DFT results

CF3C(O)CC(O)CF(O)O adsorbed on Cu(111) was studied in rev-vdW-DF2, where its minimum adsorbate–surface C–Cu distance equals 2.02 Å, its minimum adsorbate–surface O–Cu distance equals 2.00 Å, its maximum O–C bond distance in the adsorbate equals 1.40 Å, its longest C-C bond length in the adsorbate equals 1.57 Å and its maximum C–F bond distance in the adsorbate equals 1.37 Å. Within transition-state theory on optB88-vdW//r²SCAN+rVV10, the reaction Ru(EtCp)2 → C14H17Ru* + H* (by C-H scission; Ru(EtCp)2 = bis(ethylcyclopentadienyl)ruthenium) at a full inhibitor layer of CF3COOH (bound by CF3COOH → C2O2F3* + ½ H2; 6.3 per nm²), less one molecule per cell, on clean Ru(0001) surface (1.57 nm² cell, gas at 10 Pa) (remark: not checked against measurements; the inhibitors move aside, over an unknown barrier; with estimated vibrations) is found to have an Arrhenius activation energy at 250 °C, relative to the adsorbed state of 1.92 eV, a log k (base 10, k in s⁻¹) for the surface reaction from the adsorbed state at 250 °C of -5.7, a log10 of the rate constant of the reverse reaction in s⁻¹ at 250 °C of 7.5 and a log10 of the probability of reaction per gas-surface collision at 250 °C of -13.4. Within HSE06 on r²SCAN geometries, an O atom (bonded to 1 In and 3 Zn; 3.68 Å from the defect) at interstitial H (charge -1; as a hydroxyl; nearest metals Ga at 2.3 Å, Ga at 2.5 Å, Zn at 2.8 Å, In at 2.9 Å and In at 3.0 Å) in glassy InGaZnO4 (remark: such values missed their lab check; a learned potential made the glass; it may ionize in a larger cell; metals trap two of the electrons, and in HSE06 such forms are almost never as stable as charge +1; includes a lasting rearrangement of the glass) is found to have a ¹⁷O quadrupolar coupling constant C_Q of 1.96 MHz. Within r²SCAN molecular dynamics, one impact of a neutral 6.8 eV Xe atom on bare Pt(111) (incident at 30° from the normal, on a line that passes 0.41 Å from Pt at the top and 0.81 Å from Pt 2.3 Å below the top, slab at 0 K, depths below the host's highest atom, negative above it) (remark: one trajectory, not a mean) is found to have a projectile kinetic energy E_k at time 129.6 fs of 1.42 eV, a projectile kinetic energy E_k at time 171.6 fs of 1.99 eV, a projectile kinetic energy E_k at time 207.6 fs of 2.06 eV, a projectile kinetic energy E_k at time 243.6 fs of 2.03 eV and a projectile kinetic energy E_k at time 279.6 fs of 2.00 eV. Within r²SCAN, the Σ9 (111)/(-1-15)[1-10] asymmetric tilt grain boundary in diamond-cubic Ge (remark: not checked against measurements) is found to have a W_sep of 1.76 J/m2. Within TASK on r²SCAN geometries, the (0001) intrinsic stacking fault with ...ABABCBCB... stacking in CdS in P63mc, No. 186 (under 3% compressive strain along the plane's normal, counting the work against that constant stress, repeated every 49 Å) (remark: not checked against measurements) is found to have a calculated band-gap shrinkage of 0.021 eV, a valence band maximum relative to that of the perfect crystal of 0.006 eV and a conduction band offset relative to the perfect crystal (positive upward) of -0.015 eV. Within CCSD(T)//PBE0-D3(BJ), the gas-phase reaction Ir(acac)(chd) + NH3 → Ir(NH2)(chd) + Hacac (acac: acetylacetonato, chd: 1,3-cyclohexadiene) (remark: not checked against measurements) is found to have a ΔH_298K for the reaction of 105.1 kJ/mol. an isolated pair of neutral S and Se atoms (lowest electronic state found, the interaction energy over the bare nuclei's repulsion) was studied in scalar-relativistic r²SCAN (remark: not checked against measurements), where its Coulomb screening factor for atoms 1.8 Å apart equals -0.000738 and its Coulomb screening factor for atoms 2 Å apart equals -0.00109. Within r²SCAN + harmonic transition-state theory, a C dangling bond on a top-layer C_Si antisite back-bonded to three C atoms near the polar-face SiO2/4H-SiC interface (model 4) (0.9 Å into the 4H-SiC from interface 1, the Si face, (0001), of 4H-SiC against SiO2, total charge 0, reaction: C• + H2 → C-H + H) (remark: one path at one site in one model; only H's modes are counted; no tunnelling; the same calculation in HSE06 missed its lab check) is found to have a forward kinetic isotope effect, k_H/k_D, at 125 °C of 4.0, a forward kinetic isotope effect, k_H/k_D, at 400 °C of 2.7, a ratio of reverse rate constants for H and D, k_r(H)/k_r(D), at 125 °C of 3.2 and a ratio of reverse rate constants for H and D, k_r(H)/k_r(D), at 400 °C of 2.2. An In atom (bonded to 6 O; 3.98 Å from the defect) at interstitial H (charge +1; as a hydroxyl; nearest metals Zn at 2.3 Å, Ga at 2.5 Å, Zn at 2.5 Å, In at 2.6 Å and Zn at 2.9 Å) in amorphous indium gallium zinc oxide with an atomic ratio of In:Ga:Zn = 1:1:4 was studied in r²SCAN (remark: not checked against measurements; a learned potential made the glass; includes a lasting rearrangement of the glass; without the cell's charged background, about 0.2 eV higher per unit of positive charge; with the core hole its sign may differ), where its initial-state In 1s core-level binding energy shift relative to the In average in the defect-free film equals -0.14 eV and its initial-state ΔBE(In 1s) vs. the same atom without the defect equals 0.05 eV. the gas-phase dissociation HfCp(OH)2⁺ → Hf(OH)2 + Cp⁺ was studied in ωB97M-V//ωB97X-D3(BJ) (remark: not checked against measurements), where its ΔE of dissociation at 0 K equals 6.65 eV. extra O atom at an interstitial site in an Pt(111)/a-HfO2/Pt(111) sandwich (1.9 Å from the electrode's outer plane at interface 2, 9.9×10¹³ per cm²) was studied in r²SCAN (remark: one site in one model; includes a wider rearrangement of the stack; not checked against measurements), where its formation energy at the Fermi energy of the electrode, using the O2 molecule as the chemical potential reference equals -1.55 eV. Ir on Si's site in beta-Si3N4 in P63/m was studied in G₀W₀@r²SCAN + r²SCAN relaxation energies (remark: spin-orbit coupling matters here, and is left out; less sure for a partly filled d or f shell; a charge may not be stable; the carriers may be the host's own; the host's gap may be too narrow; not converged with the cell's size; not checked against measurements), where its (+2/+1) thermodynamic transition level above the valence band edge equals 0.08 eV. an O vacancy near the interface of amorphous Al2O3 on bixbyite In2O3(001) (1.2 Å into the amorphous Al2O3 from interface 1, total charge +1, reaction: H in the O vacancy → the vacancy + H on a nearby anion) was studied in HSE (remark: one path at one site in one model; may include a change elsewhere in the stack; not checked against measurements), where its E_a (forward) equals 1.46 eV, its reverse energy barrier equals 0.54 eV and its ΔE = E_final − E_initial equals 0.92 eV. Within transition-state theory on HSE06-D3(BJ)//r²SCAN+rVV10, the reaction O-H* + Mo(PhEt)2 → O-Mo(PhEt)(PhEt·H)* (Mo(PhEt)2 = bis(ethylbenzene)molybdenum) at a full inhibitor layer of acetic acid (bound by AcOH + OH* → C2H3O2* + H2O; 3.4 per nm²) on amorphous SiO2 with 4.1×10¹⁴ OH/cm² (1.45 nm² cell, gas at 10 Pa) (remark: not checked against measurements; a spectator ligand has slipped on or left its metal; one patch of a glass that a learned potential made; the slab has a lower form; with estimated vibrations) is found to have a log k (base 10, k in s⁻¹) for the surface reaction from the adsorbed state at 250 °C of -10.2. The reaction Cl* + H* → HCl(g) (recombinative desorption) at two neighbouring rebonded atoms at a step's foot (Si-Cl and Ge-H) on otherwise uncovered (2×1) Si(001) with SB steps in the rebonded configuration (4.73 nm² cell) was studied in r²SCAN+rVV10 (remark: a structure isn't fully relaxed; the steps were kept buckled, though a level form with spins is lower in some methods), where its zero-point vibrational energy (ZPVE) correction to the reaction energy for forming the separated products equals -0.08 eV. Within B2GP-PLYP-D3(BJ)//ωB97X-D3(BJ), gaseous AlMe2(O2CH) (name: (formato)dimethylaluminium) (remark: not checked against measurements) is found to have an ionization energy without geometry relaxation of 9.92 eV and an adiabatic ionization energy (AIE) of 9.06 eV. Within B3LYP-D4/C-PCM, the first transition state in the aqueous cleavage of the Hf-N bond of Hf(NH2)3-NHHf(NH2)3 (a cluster model of a nitrogen-rich nitride of Hf) by HF2⁻ (3 further explicit waters, etchant at 1 mol/L, a path on which the metal first binds the new group; at this point: Hf-F forms) is found to have a Hf–N_LG distance (LG: leaving group) of 2.258 Å, an imag. freq. (abs. value) of 71 cm-1, a length of the forming Hf–F bond of 3.287 Å and an entering group–reaction centre–leaving group angle of 88 °. SiHI/Mo(321) was studied in rev-vdW-DF2 (remark: some starts fell apart, so it may be short-lived), where its minimum adsorbate–surface Si–Mo distance equals 2.48 Å, its minimum adsorbate–surface H–Mo distance equals 1.88 Å, its adsorbate Si–H bond length equals 1.69 Å and its adsorbate Si–I bond length equals 2.48 Å. Fe (single atom) / free-standing pristine 1L 1H-MoS2 (where it lands, in a periodic sheet of 81 atoms) was studied in r²SCAN+rVV10, where its highest occupied level relative to vacuum on the atom side equals -5.04 eV and its lowest unoccupied level relative to vacuum on the atom side equals -4.15 eV. An O atom (bonded to 1 In and 2 Ga; 2.56 Å from the defect) at interstitial H (charge -1; as H on metal; nearest metals Zn at 1.6 Å, Ga at 2.2 Å, Zn at 2.7 Å, Ga at 2.9 Å and In at 3.0 Å) in amorphous indium gallium zinc oxide with an atomic ratio of In:Ga:Zn = 1:3:2 was studied in r²SCAN (remark: not checked against measurements; a learned potential made the glass; usually not the lowest form at this charge; without the cell's charged background, about 0.2 eV higher per unit of positive charge; with the core hole its sign may differ), where its initial-state O 1s core-level binding energy shift relative to the O average in the defect-free film equals -0.12 eV and its initial-state ΔBE(O 1s) vs. the same atom without the defect equals -0.13 eV. Within harmonic transition-state theory on RPBE//rev-vdW-DF2, the reaction CH3C* → CH3* + C* on Al/Co-terminated CoAl(110) (remark: a lower minimum than the products' lies just after the saddle) is found to have a log10 of the reverse reaction rate per site in s⁻¹ at unit coverages and 300 °C of 4.4. Within transition-state theory on r²SCAN+rVV10, the reaction OH* + aniline → NHPh* + H2O on OH- and H-passivated Si(100)-(2×1) with one of each on every dimer and the OH groups lined up on a single side of the row (1.18 nm² cell, gas at 10 Pa) (remark: this method missed its lab check on sticking probabilities; with estimated vibrations) is found to have a log10 of the site-normalised net rate (s⁻¹) at 150 °C, parallel reactions not considered of -11.4, a log10 of the site-normalised net rate (s⁻¹) at 250 °C, parallel reactions not considered of -9.6, a log10 of the site-normalised net rate (s⁻¹) at 350 °C, parallel reactions not considered of -8.3 and a log10 of the site-normalised net rate (s⁻¹) at 450 °C, parallel reactions not considered of -7.3. Within RPBE//rev-vdW-DF2, Al(CH3)2Cl* → Al(CH3)2* + Cl* on Al/Rh-terminated RhAl(110) is found to have a barrier height from the adsorbed reactant to the transition state of 0.14 eV and an apparent activation energy relative to the gas-phase reactant of -0.42 eV.